Task: estimate the r2SCAN result for monoclinic Sn₂Rh₂Ba₂N (space group C2/m, monoclinic).
Answer: colour CIELAB (L*) 71, colour CIELAB (a*) 3, colour CIELAB (b*) 4 and colour CIELAB (C*) 5

Task: estimate the r2SCAN+rVV10 result for cubic Ho₄Sb₃ (space group I4̄3d, cubic).
Answer: colour CIELAB (L*) 66, colour CIELAB (a*) 6, colour CIELAB (b*) -3 and colour CIELAB (C*) 7

Task: estimate the r2SCAN result for orthorhombic AlGaIr (space group Pnma, orthorhombic).
Answer: colour CIELAB (L*) 71, colour CIELAB (a*) -1, colour CIELAB (b*) 1 and colour CIELAB (C*) 2

Task: estimate the r2SCAN result for monoclinic SnAu₄Ag (space group C2/m, monoclinic).
Answer: colour CIELAB (L*) 90, colour CIELAB (a*) -1, colour CIELAB (b*) 8 and colour CIELAB (C*) 8

Task: estimate the r2SCAN result for orthorhombic FeB₄ (space group Immm, orthorhombic).
Answer: colour CIELAB (L*) 66, colour CIELAB (a*) 5, colour CIELAB (b*) -5 and colour CIELAB (C*) 7

Q: What does r2SCAN give for Y6Ni2Ga (space group Immm)?
A: The colour CIELAB (L*) is 78, the colour CIELAB (a*) is 2, the colour CIELAB (b*) is 4 and the colour CIELAB (C*) is 4.

Task: estimate the r2SCAN result for tetragonal InRh₄Ca₂Sb₃ (space group P4̄m2, tetragonal).
Answer: colour CIELAB (L*) 78, colour CIELAB (a*) -2, colour CIELAB (b*) 10 and colour CIELAB (C*) 10

Q: What does r2SCAN give for tetragonal GaRhNiLaP (space group P4/nmm, tetragonal)?
A: The colour CIELAB (L*) is 74, the colour CIELAB (a*) is 2, the colour CIELAB (b*) is 5 and the colour CIELAB (C*) is 6.

Task: estimate the r2SCAN result for tetragonal Rh₅NbMg₂B₂ (space group P4/mbm, tetragonal).
Answer: colour CIELAB (L*) 75, colour CIELAB (a*) 0.00, colour CIELAB (b*) -3 and colour CIELAB (C*) 4

Task: estimate the r2SCAN result for orthorhombic Pt₅KGe₂ (space group Immm, orthorhombic).
Answer: colour CIELAB (L*) 79, colour CIELAB (a*) 1, colour CIELAB (b*) -2 and colour CIELAB (C*) 3

Q: What does r2SCAN give for monoclinic Pd₈B₂Sb (space group C2/m, monoclinic)?
A: The colour CIELAB (L*) is 80, the colour CIELAB (a*) is 1, the colour CIELAB (b*) is 6 and the colour CIELAB (C*) is 6.

Q: What does r2SCAN give for hexagonal SnMg₇ (space group P6̄m2, hexagonal)?
A: The colour CIELAB (L*) is 94, the colour CIELAB (a*) is 0.00, the colour CIELAB (b*) is 0.00 and the colour CIELAB (C*) is 0.00.

Q: What does r2SCAN give for Ba2Mg3In5 (space group P-4m2)?
A: The colour CIELAB (L*) is 79, the colour CIELAB (a*) is 2, the colour CIELAB (b*) is 2 and the colour CIELAB (C*) is 3.

Q: What does r2SCAN+rVV10 give for orthorhombic La₄As₂TeS (space group Imma, orthorhombic)?
A: The colour CIELAB (L*) is 58, the colour CIELAB (a*) is -8, the colour CIELAB (b*) is -3 and the colour CIELAB (C*) is 9.

Task: estimate the r2SCAN result for Rh3Ga (space group Imm2).
Answer: colour CIELAB (L*) 85, colour CIELAB (a*) -1, colour CIELAB (b*) 1 and colour CIELAB (C*) 2

Q: What does r2SCAN give for orthorhombic Al₅Zr₂Si (space group Pbam, orthorhombic)?
A: The colour CIELAB (L*) is 78, the colour CIELAB (a*) is 6, the colour CIELAB (b*) is 4 and the colour CIELAB (C*) is 7.

Q: What does r2SCAN give for hexagonal RuPaP (space group P6̄m2, hexagonal)?
A: The colour CIELAB (L*) is 78, the colour CIELAB (a*) is 4, the colour CIELAB (b*) is -2 and the colour CIELAB (C*) is 4.

Task: estimate the r2SCAN result for tetragonal Ga₃Cu₄PdLa₂ (space group P4̄m2, tetragonal).
Answer: colour CIELAB (L*) 80, colour CIELAB (a*) 5, colour CIELAB (b*) 6 and colour CIELAB (C*) 8

Task: estimate the r2SCAN result for orthorhombic IrVZr (space group Imma, orthorhombic).
Answer: colour CIELAB (L*) 80, colour CIELAB (a*) 2, colour CIELAB (b*) 0.00 and colour CIELAB (C*) 2

Task: estimate the r2SCAN result for rhombohedral Ag₃Mg₄ (space group R3̄, rhombohedral).
Answer: colour CIELAB (L*) 92, colour CIELAB (a*) -3, colour CIELAB (b*) -1 and colour CIELAB (C*) 4

Task: estimate the r2SCAN result for Ca8AuGa2 (space group C2/m).
Answer: colour CIELAB (L*) 79, colour CIELAB (a*) 0.00, colour CIELAB (b*) -1 and colour CIELAB (C*) 1

Q: What does r2SCAN give for tetragonal Sn₂AuPtSr (space group P4/nmm, tetragonal)?
A: The colour CIELAB (L*) is 83, the colour CIELAB (a*) is -2, the colour CIELAB (b*) is 7 and the colour CIELAB (C*) is 7.

Task: estimate the r2SCAN result for tetragonal Ga₄AuIr₃La₂ (space group P4̄m2, tetragonal).
Answer: colour CIELAB (L*) 77, colour CIELAB (a*) -1, colour CIELAB (b*) -1 and colour CIELAB (C*) 2

Q: What does r2SCAN give for LaPd6Te2 (space group I4mm)?
A: The colour CIELAB (L*) is 74, the colour CIELAB (a*) is 5, the colour CIELAB (b*) is 1 and the colour CIELAB (C*) is 5.